Calculated properties

crystal & theory & result \\
\hline
Os(0001) deposited on Ti-terminated Ti5Si3(10−11) & r²SCAN+rVV10 & interface spacing 1.66 Å \\
GeSb2Te4(0001)/Al5C3N(0001) heterostructure & r²SCAN+rVV10 with HSE06 band edges & valence-band edge of the film above that of the substrate 0.52 eV \\